{"formula": "rock-salt TaC", "case": "-1.5% uniaxial strain along [001]", "xc": "PET-MAD-S 1.6 (machine-learned potential)", "lowest optical phonon at the zone centre (negative if imaginary) [cm⁻¹]": 507.4}